First-principles data

Formula	Space group	Case	Theory	Result
Pd2GeSi	Pmn21	+0.75% biaxial strain in the (001) plane	r2SCAN meta-GGA	cell volume per atom 16 Å3/atom
TaWMo2S8	P-6m2	-	PBE+D3(BJ)	ΔH_f -1.0 eV atom⁻¹